Within HSE06, Zr2Ir3Cd2 (R-3m, No. 166) is found to have a bulk modulus B0 of 147 GPa.